- Mo₃S₈W (No. 44), +0.75% [001] uniaxial strain: GFN1-xTB (tight binding) effective mass of electrons 0.83 mₑ
- Al₄As₃Sb (No. 8): PBEsol+D3 direction-averaged hole mass mh (harmonic mean) 0.208 mₑ
- TaNbAsP (Pmm2), +1.5% biaxial strain in the (001) plane, other dimensions held: DFT (PBE) (remark: doubtful) average DOS within approximately ±0.2 eV of the Fermi level 0.108 states/eV per atom
- cubic bismuth iron oxide: DFT (PBE) net magnetic moment μ 0.5 μ_B/atom [experiment: BiFeO3 (perovskite): saturation moment per atom 0.01 μB (in a saturating field, 5 K, weak ferromagnetism of canted antiferromagnet, epitaxial film, SQUID magnetometry)]
- Mo₂N₄NbZr (No. 65): DFT (PBEsol) average DOS within approximately ±0.2 eV of the Fermi level 0.592 states/eV per atom
- Li₂NO₂P (No. 36): DFT (r2SCAN) effective mass of electrons 0.58 mₑ
- CaHg₂Sb₂ (No. 139), at 2 GPa: DFT (PBEsol) average DOS within approximately ±0.2 eV of the Fermi level 0.484 states/eV per atom
- Au₄NaSb₂ (No. 166): PET-OMAD-S (machine-learned potential) (remark: without LO-TO splitting) highest Γ-point phonon frequency 147 1/cm